Relaxed structures from a DFT study of Mg substituting for Si at the coincidence interface of Si-terminated CoSi2(111) with N-terminated WC-type TaN(0001)

They can include metastable forms and reference structures, such as a clean host or a free molecule. Learned potentials proposed many of the starting structures, and made any amorphous part.

A periodic cell (Co35MgN48Si69Ta36), relaxed in r2SCAN with the first 45 atoms held:
189
Lattice="9.3964 3.255 0 -7.5171 6.51 0 -0.7754 0.2275 25.0582" pbc="T T T"
Ta 1.243 6.477 20.294
Ta -1.62 7.061 20.345
Ta -4.402 7.584 20.32
Ta 0.317 9.251 20.282
Ta 0.34 1.654 20.4
Ta -2.516 2.176 20.389
Ta 5.021 3.206 20.403
Ta 2.19 3.766 20.399
Ta -0.641 4.386 20.411
Ta -3.502 4.877 20.402
Ta -6.312 5.417 20.385
Ta 4.037 5.917 20.4
N -1.221 1.073 21.616
N 5.325 4.849 21.649
N 1.466 8.096 21.562
N -2.223 3.815 21.657
N -5.101 4.271 21.656
N -0.349 6.086 21.668
N -5.903 7.038 21.727
N -1.121 8.677 21.718
N 3.455 2.626 21.77
N 0.604 3.313 21.799
N 2.375 5.402 21.755
N -3.159 6.54 21.75
Si 0.085 7.573 22.545
Si -4.241 7.507 22.83
Si 1.646 4.193 22.98
Si -0.588 0.895 23.198
Si -2.207 4.074 23.346
Si 5.314 4.475 23.313
Si 3.679 7.435 23.266
Co -2.213 6.383 23.612
Co -6.064 6.495 23.664
Co 6.92 2.899 23.793
Co 3.489 3.047 23.754
Co 1.75 6.306 23.801
Co -0.223 3.015 23.899
Co -4.011 3.235 24.411
Si -0.274 5.268 24.539
Si -4.089 5.486 24.519
Si 1.522 8.485 24.531
Si -2.158 1.924 24.7
Si 1.625 2.029 24.684
Si 3.479 5.184 24.723
Si -2.314 8.387 24.719
Si -1.407 6.037 0.992
Si -5.232 6.076 0.992
Si 2.32 6.057 1.033
Si 0.452 2.792 1.107
Si 4.19 2.798 1.094
Si 0.391 9.267 1.05
Si 6.024 5.948 1.459
Co -3.325 4.932 1.708
Co 0.43 4.971 1.788
Co 2.3 8.232 1.766
Co -1.436 1.663 1.891
Co 2.33 1.687 1.866
Co 4.127 4.927 1.938
Co -1.479 8.176 1.875
Si 0.453 0.61 2.633
Si -1.429 3.882 2.636
Si -3.343 7.084 2.632
Si 0.434 7.127 2.594
Si 4.141 7.157 2.645
Si 6.049 3.809 2.698
Si 2.254 3.854 2.662
Si -3.36 4.953 4.107
Si 0.392 4.959 4.127
Si 2.29 8.225 4.113
Si -1.481 1.687 4.193
Si 2.28 1.708 4.17
Si 4.125 4.96 4.22
Si -1.48 8.218 4.179
Co 0.407 0.614 4.934
Co -1.492 3.858 4.926
Co -3.361 7.124 4.915
Co 0.427 7.137 4.875
Co 4.152 7.147 4.94
Co 2.239 3.872 4.957
Co 6.011 3.893 4.976
Si -1.458 6.051 5.621
Si 0.384 2.774 5.743
Si 4.127 2.804 5.714
Si 2.265 6.046 5.728
Si -5.242 6.057 5.71
Si 0.393 9.301 5.656
Si 6.018 6.058 5.764
Si 0.384 0.624 7.229
Si -1.452 3.823 7.21
Si 2.2 3.883 7.236
Si 4.076 7.125 7.223
Si -3.374 7.222 7.185
Si 0.423 7.171 7.164
Si 5.971 3.925 7.255
Co -1.403 6.066 7.893
Co 0.345 9.335 7.935
Co -5.238 6.066 8.049
Co 0.375 2.758 8.103
Co 4.071 2.861 8.054
Co 2.209 6.023 8.082
Co 5.958 6.084 8.159
Si -3.279 5.056 8.332
Si -1.546 8.217 8.691
Si 2.212 8.232 8.732
Si -1.516 1.684 8.85
Si 2.246 1.723 8.907
Si 0.347 4.905 8.909
Si 4.044 5.004 8.886
Si -1.558 6.009 10.165
Si 0.235 9.24 10.153
Si 4.018 2.957 10.308
Si -5.435 6.137 10.312
Si 0.363 2.715 10.422
Co -3.539 4.758 10.412
Si 5.936 5.765 10.393
Si 2.126 5.977 10.392
Co -1.809 8.23 10.922
Co 2.155 8.217 10.964
Co -1.52 1.522 11.17
Co 2.473 1.721 11.328
Co 0.125 4.87 11.298
Co 4.011 5.036 11.507
Si -1.842 3.832 11.614
Si -3.371 6.682 11.601
Si 4.128 7.293 11.62
Si 6.033 3.696 11.96
Mg 0.109 7.353 12.005
Si 2.04 3.804 12.198
Si -7.419 6.679 12.273
N -1.284 8.728 13.041
N 1.626 8.243 13.093
N -1.195 1.066 13.153
N 5.3 4.757 13.16
N 2.549 5.263 13.225
N -0.259 5.885 13.225
N -6.041 7.097 13.213
N 3.282 2.699 13.251
N 0.711 3.304 13.326
N -2.186 3.787 13.29
N -5.025 4.323 13.289
N -3.17 6.466 13.278
Ta -2.515 2.139 14.516
Ta 4.956 3.191 14.534
Ta 4.077 5.912 14.526
Ta 1.287 6.508 14.494
Ta -1.568 7.035 14.49
Ta -4.428 7.584 14.526
Ta 0.292 9.208 14.508
Ta 0.295 1.676 14.583
Ta -0.619 4.356 14.552
Ta -3.45 4.851 14.551
Ta -6.258 5.414 14.553
Ta 2.192 3.789 14.702
N -1.274 1.083 16.014
N -2.204 3.78 16.022
N -5.024 4.315 16.016
N 5.312 4.855 16.01
N -0.312 5.963 15.997
N -3.143 6.494 16.001
N -5.973 7.054 16.031
N 1.558 8.133 15.994
N -1.265 8.661 15.989
N 3.44 2.679 16.061
N 0.607 3.26 16.087
N 2.514 5.431 16.051
Ta -6.277 5.414 17.45
Ta 1.242 6.506 17.43
Ta -1.581 7.041 17.427
Ta 0.299 9.218 17.421
Ta 0.295 1.625 17.478
Ta -2.522 2.165 17.459
Ta 5.004 3.242 17.459
Ta 2.183 3.789 17.506
Ta -0.649 4.337 17.474
Ta -3.462 4.867 17.462
Ta 4.066 5.955 17.469
Ta -4.398 7.575 17.451
N 1.553 8.131 18.842
N -1.258 1.1 18.882
N 3.446 2.701 18.905
N 0.61 3.265 18.927
N -2.213 3.804 18.919
N -5.042 4.325 18.911
N 5.315 4.861 18.913
N 2.496 5.408 18.894
N -0.338 5.973 18.868
N -3.153 6.491 18.881
N -5.976 7.04 18.896
N -1.264 8.669 18.864

A slab (Co35MgN48Si69Ta36), relaxed in r2SCAN with the first 45 atoms held:
189
Lattice="9.3964 3.255 0 -7.5171 6.51 0 0 0 36.38" pbc="T T F"
Ta 7.834 2.741 13.385
Ta 1.243 6.477 13.397
Ta -1.62 7.061 13.447
Ta -4.402 7.584 13.423
Ta 0.34 1.654 13.502
Ta 5.021 3.206 13.506
Ta 2.19 3.766 13.502
Ta -0.641 4.386 13.514
Ta -3.502 4.877 13.504
Ta 6.88 5.431 13.491
Ta 4.037 5.917 13.502
Ta 3.084 8.672 13.487
N -1.221 1.073 14.719
N 1.466 8.096 14.665
N -2.223 3.815 14.759
N 5.325 4.849 14.752
N -0.349 6.086 14.77
N -5.903 7.038 14.83
N 4.295 7.526 14.759
N -1.121 8.677 14.821
N 3.455 2.626 14.873
N 0.604 3.313 14.901
N 2.375 5.402 14.858
N -3.159 6.54 14.853
Si 0.085 7.573 15.648
Si -4.241 7.507 15.932
Si 1.646 4.193 16.083
Si -0.588 0.895 16.301
Si -2.207 4.074 16.448
Si 5.314 4.475 16.415
Si 3.679 7.435 16.369
Co -2.213 6.383 16.715
Co -6.064 6.495 16.767
Co 6.92 2.899 16.895
Co 3.489 3.047 16.857
Co 1.75 6.306 16.904
Co -0.223 3.015 17.001
Co 5.385 6.49 17.513
Si -0.274 5.268 17.642
Si -4.089 5.486 17.621
Si 1.522 8.485 17.634
Si -2.158 1.924 17.802
Si 5.203 1.877 17.822
Si 1.625 2.029 17.787
Si 3.479 5.184 17.825
Mg 6.556 3.804 5.216
N 6.257 2.234 6.418
N 8.061 4.32 6.427
N 5.358 4.836 6.435
N 1.506 0.544 6.507
N 3.444 2.715 6.519
N 0.583 3.23 6.515
N -2.213 3.78 6.526
N 2.527 5.41 6.509
N -0.34 6 6.501
N -3.133 6.535 6.507
N 4.381 7.558 6.514
N 1.533 8.146 6.505
Ta 3.078 1.068 7.571
Ta 0.25 1.611 7.595
Ta -2.515 2.215 7.647
Ta 4.95 3.235 7.638
Ta 2.146 3.78 7.58
Ta -0.638 4.371 7.58
Ta -3.458 4.909 7.583
Ta 4.093 5.93 7.602
Ta 1.265 6.482 7.562
Ta -1.578 7.092 7.58
Ta 3.137 8.651 7.572
Ta 0.331 9.19 7.62
N 1.55 0.542 9.146
N -1.262 1.093 9.128
N 5.302 4.883 9.139
N 2.489 5.418 9.146
N -0.335 5.953 9.139
N -3.156 6.495 9.145
N 1.553 8.132 9.139
N -1.275 8.668 9.117
N 3.426 2.708 9.158
N 0.613 3.256 9.156
N -2.212 3.796 9.166
N 4.364 7.589 9.154
Ta 7.814 2.714 10.539
Ta 1.234 6.502 10.54
Ta -1.588 7.042 10.546
Ta 0.3 1.631 10.567
Ta 4.996 3.252 10.57
Ta 2.178 3.792 10.571
Ta -0.647 4.335 10.576
Ta -3.469 4.872 10.576
Ta 6.873 5.426 10.58
Ta 4.053 5.96 10.574
Ta -4.403 7.587 10.554
Ta 3.114 8.675 10.558
N 1.539 0.535 12.001
N -1.254 1.105 11.99
N 6.249 2.164 11.976
N 3.438 2.707 12.006
N 0.612 3.266 12.023
N -2.214 3.808 12.029
N 5.311 4.867 12.024
N 2.49 5.401 11.995
N -0.342 5.971 11.979
N -3.158 6.495 11.991
N 4.35 7.582 12.019
N 1.551 8.13 11.953
Si -2.169 6.252 19.149
Si 3.426 3.012 19.25
Si 7.142 2.971 19.211
Si -6.001 6.29 19.153
Si 1.556 6.274 19.191
Si -0.305 3.01 19.265
Si 5.273 6.15 19.616
Co -4.086 5.135 19.865
Co 1.532 8.441 19.934
Co 1.572 1.896 20.032
Co 5.275 1.871 20.038
Co -0.325 5.189 19.959
Co 3.37 5.139 20.093
Co 7.21 5.133 20.054
Si -0.302 0.816 20.796
Si 5.298 4.011 20.843
Si -2.178 4.095 20.788
Si 1.503 4.062 20.819
Si -4.101 7.287 20.792
Si -0.331 7.339 20.783
Si 3.382 7.363 20.785
Si 1.547 1.898 22.337
Si 5.3 1.883 22.341
Si -4.094 5.149 22.26
Si -0.335 5.168 22.303
Si 1.538 8.42 22.288
Si 3.407 5.147 22.373
Si 7.179 5.149 22.356
Co -0.338 0.812 23.089
Co -2.22 4.08 23.074
Co 1.524 4.068 23.113
Co 5.293 4.059 23.105
Co -4.096 7.295 23.081
Co -0.323 7.329 23.085
Co 3.421 7.341 23.072
Si 3.412 2.964 23.845
Si 7.18 2.981 23.848
Si -2.207 6.239 23.847
Si 5.298 6.242 23.832
Si -0.351 2.984 23.859
Si -5.981 6.239 23.853
Si 1.546 6.245 23.856
Si -0.334 0.812 25.392
Si -2.214 4.076 25.389
Si 1.532 4.064 25.409
Si 5.299 4.062 25.385
Si -4.097 7.315 25.386
Si -0.326 7.318 25.394
Si 3.419 7.33 25.381
Co 3.417 2.971 26.142
Co 7.186 2.98 26.143
Co 5.298 6.239 26.133
Co -0.348 2.975 26.169
Co -5.976 6.239 26.16
Co -2.212 6.247 26.162
Co 1.554 6.234 26.168
Si 1.537 1.899 26.939
Si 5.305 1.907 26.922
Si -4.09 5.149 26.918
Si -0.335 5.149 26.922
Si 3.432 5.139 26.917
Si 7.167 5.146 26.916
Si 1.542 8.402 26.934
Si 3.404 2.968 28.43
Si 7.197 2.971 28.433
Si 5.299 6.256 28.428
Si -0.385 2.957 28.471
Si -5.977 6.238 28.457
Si 1.585 6.205 28.47
Si -2.212 6.288 28.468
Co 1.524 1.895 29.227
Co 5.306 1.953 29.198
Co -0.338 5.149 29.198
Co 3.472 5.116 29.192
Co 7.123 5.122 29.191
Co -4.087 5.167 29.205
Co 1.551 8.389 29.221
Si -0.338 0.804 29.846
Si -2.205 4.079 29.818
Si 1.523 4.07 29.83
Si -4.101 7.321 29.842
Si -0.33 7.298 29.83
Si 3.429 7.323 29.836

A slab (Co35MgN48Si69Ta36), relaxed in r2SCAN with the first 45 atoms held:
189
Lattice="9.3964 3.255 0 -7.5171 6.51 0 0 0 36.38" pbc="T T F"
Ta 7.834 2.741 13.385
Ta 1.243 6.477 13.397
Ta -1.62 7.061 13.447
Ta -4.402 7.584 13.423
Ta 0.34 1.654 13.502
Ta 5.021 3.206 13.506
Ta 2.19 3.766 13.502
Ta -0.641 4.386 13.514
Ta -3.502 4.877 13.504
Ta 6.88 5.431 13.491
Ta 4.037 5.917 13.502
Ta 3.084 8.672 13.487
N -1.221 1.073 14.719
N 1.466 8.096 14.665
N -2.223 3.815 14.759
N 5.325 4.849 14.752
N -0.349 6.086 14.77
N -5.903 7.038 14.83
N 4.295 7.526 14.759
N -1.121 8.677 14.821
N 3.455 2.626 14.873
N 0.604 3.313 14.901
N 2.375 5.402 14.858
N -3.159 6.54 14.853
Si 0.085 7.573 15.648
Si -4.241 7.507 15.932
Si 1.646 4.193 16.083
Si -0.588 0.895 16.301
Si -2.207 4.074 16.448
Si 5.314 4.475 16.415
Si 3.679 7.435 16.369
Co -2.213 6.383 16.715
Co -6.064 6.495 16.767
Co 6.92 2.899 16.895
Co 3.489 3.047 16.857
Co 1.75 6.306 16.904
Co -0.223 3.015 17.001
Co 5.385 6.49 17.513
Si -0.274 5.268 17.642
Si -4.089 5.486 17.621
Si 1.522 8.485 17.634
Si -2.158 1.924 17.802
Si 5.203 1.877 17.822
Si 1.625 2.029 17.787
Si 3.479 5.184 17.825
Mg 3.122 8.678 5.151
N -5.991 6.97 6.447
N 1.626 8.163 6.435
N 6.254 2.166 6.497
N 3.417 2.706 6.509
N 0.612 3.245 6.515
N -2.226 3.801 6.518
N 8.149 4.319 6.491
N 5.303 4.894 6.516
N 2.496 5.457 6.491
N -0.329 5.978 6.501
N -3.191 6.498 6.489
N 4.302 7.647 6.454
Ta 3.098 1.086 7.574
Ta 0.308 1.627 7.583
Ta 4.996 3.248 7.575
Ta 2.183 3.822 7.58
Ta -0.643 4.336 7.583
Ta -3.47 4.865 7.588
Ta 6.898 5.405 7.584
Ta 4.069 5.97 7.587
Ta 1.229 6.513 7.564
Ta -1.615 7.034 7.564
Ta 0.297 9.203 7.557
Ta 3.115 8.675 7.778
N 1.549 0.552 9.144
N 6.244 2.17 9.133
N 3.432 2.707 9.148
N 8.123 4.352 9.139
N 2.492 5.407 9.14
N -0.331 5.955 9.138
N -3.146 6.501 9.136
N 1.536 8.127 9.13
N 0.606 3.252 9.155
N -2.211 3.797 9.158
N 5.306 4.878 9.155
N 4.376 7.579 9.151
Ta 7.81 2.716 10.534
Ta 1.234 6.497 10.539
Ta -1.584 7.047 10.545
Ta 3.117 1.081 10.552
Ta 0.294 1.633 10.569
Ta 4.996 3.251 10.564
Ta 2.177 3.788 10.567
Ta -0.647 4.336 10.574
Ta -3.463 4.873 10.574
Ta 6.871 5.428 10.573
Ta 4.056 5.953 10.575
Ta 3.115 8.673 10.582
N 1.54 0.538 12.004
N -1.256 1.105 11.989
N 6.249 2.165 11.975
N 3.44 2.707 12.005
N 0.612 3.267 12.022
N -2.214 3.808 12.028
N 5.311 4.866 12.023
N 2.49 5.4 11.994
N -0.342 5.971 11.978
N -3.157 6.495 11.99
N 4.353 7.579 12.023
N 1.545 8.128 11.955
Si -2.168 6.25 19.149
Si 3.427 3.01 19.25
Si 7.143 2.969 19.211
Si -6 6.288 19.152
Si 1.556 6.272 19.191
Si -0.304 3.007 19.266
Si 5.274 6.147 19.616
Co -4.085 5.132 19.864
Co 1.533 8.439 19.934
Co 1.572 1.894 20.032
Co 5.276 1.868 20.037
Co -0.325 5.187 19.959
Co 3.37 5.137 20.092
Co 7.211 5.13 20.055
Si -0.302 0.813 20.796
Si 5.298 4.008 20.843
Si -2.177 4.093 20.787
Si 1.504 4.059 20.819
Si -4.1 7.284 20.791
Si -0.331 7.336 20.783
Si 3.383 7.36 20.785
Si 1.548 1.893 22.337
Si 5.301 1.879 22.341
Si -4.093 5.144 22.259
Si -0.334 5.163 22.303
Si 1.539 8.416 22.288
Si 3.408 5.143 22.373
Si 7.18 5.144 22.356
Co -0.337 0.807 23.089
Co -2.219 4.076 23.074
Co 1.525 4.063 23.112
Co 5.294 4.055 23.104
Co -4.095 7.29 23.08
Co -0.322 7.324 23.085
Co 3.422 7.336 23.072
Si 3.412 2.96 23.845
Si 7.181 2.977 23.847
Si -2.206 6.234 23.847
Si 5.299 6.238 23.832
Si -0.35 2.979 23.858
Si -5.98 6.234 23.853
Si 1.547 6.24 23.856
Si -0.333 0.806 25.392
Si -2.213 4.07 25.389
Si 1.533 4.058 25.409
Si 5.3 4.056 25.385
Si -4.096 7.309 25.386
Si -0.325 7.312 25.393
Si 3.42 7.324 25.381
Co 3.418 2.965 26.142
Co 7.187 2.974 26.143
Co 5.299 6.233 26.132
Co -0.346 2.968 26.169
Co -5.974 6.233 26.16
Co -2.211 6.241 26.161
Co 1.555 6.228 26.167
Si 1.539 1.893 26.939
Si 5.306 1.901 26.922
Si -4.088 5.143 26.918
Si -0.334 5.143 26.922
Si 3.433 5.133 26.917
Si 7.168 5.14 26.916
Si 1.543 8.396 26.934
Si 3.405 2.962 28.43
Si 7.198 2.964 28.432
Si 5.3 6.249 28.428
Si -0.384 2.95 28.471
Si -5.976 6.232 28.457
Si 1.586 6.198 28.47
Si -2.21 6.282 28.468
Co 1.525 1.889 29.227
Co 5.307 1.946 29.198
Co -0.337 5.142 29.198
Co 3.473 5.11 29.192
Co 7.124 5.115 29.191
Co -4.086 5.16 29.204
Co 1.552 8.382 29.221
Si -0.337 0.797 29.846
Si -2.204 4.072 29.818
Si 1.524 4.064 29.83
Si -4.1 7.314 29.842
Si -0.329 7.291 29.829
Si 3.43 7.316 29.836

A slab (Co35MgN48Si69Ta36), relaxed in r2SCAN with the first 45 atoms held:
189
Lattice="9.3964 3.255 0 -7.5171 6.51 0 0 0 36.38" pbc="T T F"
Ta 7.834 2.741 13.385
Ta 1.243 6.477 13.397
Ta -1.62 7.061 13.447
Ta -4.402 7.584 13.423
Ta 0.34 1.654 13.502
Ta 5.021 3.206 13.506
Ta 2.19 3.766 13.502
Ta -0.641 4.386 13.514
Ta -3.502 4.877 13.504
Ta 6.88 5.431 13.491
Ta 4.037 5.917 13.502
Ta 3.084 8.672 13.487
N -1.221 1.073 14.719
N 1.466 8.096 14.665
N -2.223 3.815 14.759
N 5.325 4.849 14.752
N -0.349 6.086 14.77
N -5.903 7.038 14.83
N 4.295 7.526 14.759
N -1.121 8.677 14.821
N 3.455 2.626 14.873
N 0.604 3.313 14.901
N 2.375 5.402 14.858
N -3.159 6.54 14.853
Si 0.085 7.573 15.648
Si -4.241 7.507 15.932
Si 1.646 4.193 16.083
Si -0.588 0.895 16.301
Si -2.207 4.074 16.448
Si 5.314 4.475 16.415
Si 3.679 7.435 16.369
Co -2.213 6.383 16.715
Co -6.064 6.495 16.767
Co 6.92 2.899 16.895
Co 3.489 3.047 16.857
Co 1.75 6.306 16.904
Co -0.223 3.015 17.001
Co 5.385 6.49 17.513
Si -0.274 5.268 17.642
Si -4.089 5.486 17.621
Si 1.522 8.485 17.634
Si -2.158 1.924 17.802
Si 5.203 1.877 17.822
Si 1.625 2.029 17.787
Si 3.479 5.184 17.825
N 1.542 0.548 6.513
N 6.242 2.172 6.504
N 3.427 2.716 6.516
N 0.609 3.262 6.521
N -2.211 3.803 6.524
N 8.124 4.349 6.513
N 5.307 4.887 6.523
N 2.492 5.427 6.514
N -0.333 5.969 6.507
N -3.156 6.51 6.512
N 4.364 7.598 6.52
N 1.545 8.142 6.5
Ta 3.112 1.078 7.578
Ta 0.295 1.626 7.587
Ta 7.812 2.709 7.565
Ta 4.995 3.249 7.584
Ta 2.177 3.792 7.588
Ta -0.644 4.336 7.591
Ta -3.465 4.875 7.592
Ta 6.874 5.423 7.594
Ta 4.058 5.961 7.593
Ta 1.237 6.503 7.567
Ta -1.587 7.045 7.571
Ta 3.113 8.674 7.578
N 1.546 0.539 9.144
N 6.243 2.166 9.133
N 3.429 2.708 9.148
N 8.127 4.347 9.145
N 2.493 5.413 9.145
N -0.334 5.957 9.137
N -3.154 6.499 9.143
N 1.551 8.132 9.128
N 0.609 3.253 9.155
N -2.212 3.794 9.158
N 5.308 4.878 9.156
N 4.368 7.585 9.152
Ta 7.815 2.714 10.536
Ta 1.236 6.502 10.54
Ta -1.587 7.046 10.549
Ta 3.113 1.078 10.553
Ta 0.297 1.63 10.57
Ta 4.996 3.251 10.568
Ta 2.177 3.79 10.571
Ta -0.647 4.336 10.576
Ta -3.468 4.873 10.576
Ta 6.873 5.427 10.578
Ta 4.056 5.958 10.578
Ta 3.114 8.674 10.558
N 1.54 0.534 12.001
N -1.255 1.105 11.991
N 6.249 2.165 11.976
N 3.439 2.707 12.006
N 0.612 3.267 12.024
N -2.214 3.808 12.03
N 5.311 4.867 12.024
N 2.49 5.401 11.996
N -0.342 5.971 11.979
N -3.158 6.495 11.992
N 4.35 7.582 12.02
N 1.55 8.13 11.952
Si -2.169 6.252 19.149
Si 3.427 3.011 19.248
Si 7.143 2.97 19.21
Si -6 6.289 19.152
Si 1.557 6.272 19.191
Si -0.305 3.008 19.265
Si 5.273 6.148 19.615
Co -4.086 5.133 19.864
Co 1.533 8.44 19.934
Co 1.572 1.895 20.032
Co 5.276 1.872 20.039
Co -0.325 5.188 19.958
Co 3.372 5.137 20.094
Co 7.209 5.13 20.056
Si -0.302 0.814 20.795
Si 5.298 4.009 20.849
Si -2.177 4.093 20.785
Si 1.504 4.061 20.818
Si -4.1 7.285 20.791
Si -0.331 7.337 20.781
Si 3.382 7.361 20.785
Si 1.549 1.896 22.336
Si 5.301 1.881 22.342
Si -4.094 5.145 22.258
Si -0.334 5.165 22.302
Si 1.538 8.419 22.287
Si 3.407 5.144 22.374
Si 7.18 5.145 22.357
Co -0.334 0.811 23.088
Co -2.22 4.077 23.071
Co 1.525 4.065 23.111
Co 5.294 4.056 23.114
Co -4.095 7.289 23.079
Co -0.322 7.325 23.081
Co 3.42 7.339 23.072
Si 3.41 2.959 23.842
Si 7.185 2.977 23.843
Si -5.98 6.237 23.846
Si -2.204 6.236 23.843
Si 5.298 6.242 23.827
Si -0.352 2.981 23.855
Si 1.547 6.24 23.853
Si -0.334 0.814 25.394
Si -2.212 4.072 25.386
Si 1.532 4.061 25.407
Si 5.299 4.058 25.402
Si -4.09 7.309 25.387
Si -0.326 7.313 25.39
Si 3.415 7.323 25.384
Co 3.412 2.964 26.137
Co 7.192 2.972 26.138
Co -5.974 6.236 26.149
Co 5.299 6.241 26.125
Co -0.346 2.98 26.166
Co -2.203 6.236 26.156
Co 1.546 6.227 26.164
Si 1.532 1.891 26.942
Si 5.306 1.904 26.912
Si -0.334 5.145 26.95
Si 3.434 5.134 26.906
Si 7.165 5.14 26.906
Si -4.09 5.152 26.922
Si 1.55 8.396 26.938
Si 3.384 2.954 28.446
Si 7.214 2.954 28.448
Si 5.301 6.275 28.442
Si -0.374 2.97 28.47
Si -5.976 6.235 28.452
Si 1.565 6.202 28.469
Si -2.201 6.264 28.464
Co 1.483 1.876 29.226
Co 5.308 1.92 29.183
Co -0.336 5.146 29.243
Co 3.453 5.124 29.178
Co 7.142 5.133 29.178
Co -4.08 5.203 29.205
Co 1.585 8.359 29.22
Si -0.389 0.783 29.875
Si -2.235 4.049 29.865
Si 1.566 4.053 29.875
Si -0.336 7.336 29.877
Si 3.467 7.286 29.865
Si -4.091 7.366 29.872
Mg 5.301 4.053 30.591
